## CrLaO4 (space group No. 14), bands: r2scan
constrained RPA (on r2SCAN's bands without spin) results
repulsion U in the frontier d bands by constrained RPA: 3.5 eV
Hund's coupling J in the frontier d bands by constrained RPA: 0.39 eV
ratio U/W of the frontier d bands by constrained RPA: 5.58
ratio of the cost of moving an electron between two ions to its orbitals' spread by hopping: 5.26

## layered CrLiO2
constrained RPA (on PBEsol's bands without spin) results
repulsion U in the frontier d bands by constrained RPA: 3.7 eV
Hund's coupling J in the frontier d bands by constrained RPA: 0.47 eV
ratio U/W of the frontier d bands by constrained RPA: 2.11
ratio of the cost of moving an electron between two ions to its orbitals' spread by hopping: 2.48